Ag2CdGeS4 [I-42m, #121] (under uniaxial strain of +1% in the [100] direction) was studied in PBEsol, where its strain energy equals 0.209 meV/atom and its uniaxial stress (tension positive) equals 0.304 GPa.
Within SevenNet-0 (machine-learned potential), Bi2S2Te [I4/mmm] is found to have a lowest Γ-point phonon frequency excluding acoustic modes (imaginary reported as negative) of -29.29 cm^-1.